{"formula": "luzonite-type Ga0.75Al0.25As", "case": "K dopant on a Ga site (KGa), alloy with ordered site occupancies", "xc": "r2SCAN meta-GGA", "remark": "this charge state isn't settled", "distance between K and its nearest neighbor As in the +1 charge state [Å]": 2.92, "magnitude of the K displacement from its lattice site for defect charge +1 [Å]": 0.86}